Calculated properties

With r2SCAN+U+rVV10, we obtain for I$_{11}$Mn$_2$Rb$_7$ (C2/c) a shear modulus of 6 GPa and a modulus of elasticity of 14 GPa.
With r2SCAN+U+rVV10, we obtain for Co6O7 (C2/m) a shear modulus of 34 GPa and a modulus of elasticity of 93 GPa.
Calculations on silicon disulfide (P2$_1$/c) with r2SCAN+rVV10 yield a shear modulus of 11 GPa and a modulus of elasticity of 28 GPa.
With GGA-PBEsol, we obtain for ZrTaCo2 (Pmmn) a shear modulus of 57 GPa and a modulus of elasticity of 155 GPa.
With r2SCAN+rVV10, we obtain for AgAl$_2$LiTe$_4$ (I$\bar{4}$) a shear modulus of 16 GPa and a modulus of elasticity of 42 GPa.
With r²SCAN, we obtain for CMgNTc (R3m) a shear modulus of 178 GPa and a modulus of elasticity of 429 GPa.
Calculations on Fe$_2$GeS$_8$Zn$_3$ (Aem2) with r²SCAN yield a shear modulus of 25 GPa and a modulus of elasticity of 63 GPa.
Calculations on CuO$_3$V (R3c) with r2SCAN+U yield a shear modulus of 36 GPa and a modulus of elasticity of 100 GPa.
Calculations on mullite-type Bi$_2$Fe$_4$O$_9$ with r2SCAN+U yield a shear modulus of 45 GPa and a modulus of elasticity of 116 GPa.
Calculations on Al$_2$As$_2$GaNaSe$_2$ (P$\bar{4}$m2) with r²SCAN yield a shear modulus of 14 GPa and a modulus of elasticity of 38 GPa.
With r2SCAN+rVV10, we obtain for BiLi$_2$Mg$_3$SbTe (P3m1) a shear modulus of 21 GPa and a modulus of elasticity of 52 GPa.
Calculations on CuGaS$_3$Zn (C222$_1$) with r²SCAN yield a shear modulus of 38 GPa and a modulus of elasticity of 99 GPa.
With r²SCAN, we obtain for TiV3N4 (P63/mmc) a shear modulus of 203 GPa and a modulus of elasticity of 505 GPa.
Calculations on nickel phosphate (R$\bar{3}$m) with r2SCAN+U yield a shear modulus of 87 GPa and a modulus of elasticity of 225 GPa.
With r²SCAN, we obtain for Mn13Si11N24 (P-4) a shear modulus of 92 GPa and a modulus of elasticity of 237 GPa.
Calculations on Mn$_2$O$_7$Sc$_2$ (Fd$\bar{3}$m) with r²SCAN yield a shear modulus of 132 GPa and a modulus of elasticity of 333 GPa.